| compound | symmetry | system | method | remark | result |
|---|---|---|---|---|---|
| TlBiSe2 | R-3m | - | HSE06 with spin-orbit coupling | - | HSE06 band gap including spin–orbit coupling 0.14 eV; signed inversion gap at the HSE06 level (positive if normal, negative if inverted) -0.14 eV; topological bandgap E_g,topo (HSE06) 0.14 eV |
| Sn2SbTe3 | P-3m1 | - | r²SCAN | - | formation energy -0.11 eV atom⁻¹ |
| CaNi2Cu2Al | Cmmm | - | phonons alone in r²SCAN, at 300 K | - | electronic mean free path ℓ at room temperature calculated with r²SCAN 12.2 nm |
| Li2Ti4O9 | P3c1 | - | HSE | - | formation energy -3.01 eV atom⁻¹ |
| SbAs3O6 | P4332 | - | Boltzmann equation in r²SCAN+rVV10 | relaxed again to a volume 15% smaller than its try's | r2SCAN BTE coherent share of κ_lat at room temperature 18.30 %; mean ratio of phonon line width to phonon frequency at room temperature (DFT-BTE, r2SCAN) 1.35 % |
| AlNbO3 | Pca21 | - | HSE | - | calculated direct gap E_g^dir 2.24 eV |
| GeMo2O6 | P42/mnm | (101)-oriented surface | r²SCAN+rVV10 | - | surface energy per unit area 1.89 J m-2 |
| ZrNb3O6 | P6322 | (10-13)-oriented surface | r²SCAN | - | surface energy per unit area 1.47 J m-2 |
| Ag2Mo3Te6 | C2/m | - | r²SCAN+rVV10 | - | formation energy -0.12 eV atom⁻¹ |
| Sc6As5Se | C2/m | - | r²SCAN | - | formation energy -1.67 eV atom⁻¹ |
| Li2NiGe3O8 | P4332 | - | r²SCAN+U | without scattering by spins | a-axis lattice thermal conductivity κ_lat at room temperature (r2SCAN+U, phonon BTE) 14.94 W/(m·K); κ_lat,b (300 K, BTE, r²SCAN+U) 14.94 W/(m·K); lattice thermal conductivity along the c axis at room temperature (BTE, r2SCAN+U) 14.94 W/(m·K); largest principal value of the r2SCAN+U BTE lattice thermal conductivity tensor at room temperature 14.94 W/(m·K); average κ_L at room temperature without isotope scattering (r2SCAN+U, phonon BTE) 15.26 W/(m·K) |
| Cs3LiF4 | R-3c | - | r²SCAN+rVV10 | - | formation energy -2.96 eV atom⁻¹ |
| ReTcB4 | Pmmn | (101)-oriented surface | r²SCAN | - | work function 4.64 eV |
| La2ZnO2 | I4/mmm | - | r²SCAN | - | lowest plasma energy E_p over electric-field directions 1.61 eV; intermediate-to-maximum principal plasma frequency ratio 1; flat-surface solar absorptance 60 %; daylight transmittance at a film thickness of 10 nm 71 %; plasmonic quality factor −ε_1/ε_2 at 633 nm 0.00; reflectance R at λ = 633 nm 21 % |
| Tl3Cu5O4 | P21/c | - | r²SCAN+U | - | net spin moment 0.00 Bohr magnetons per atom |
| Ba2MoO5 | Pna21 | - | r²SCAN | - | calculated density 6.04 g/cc; ΔE vs. competing phases -35 meV/atom; cohesive energy of the solid 5.81 eV atom⁻¹ |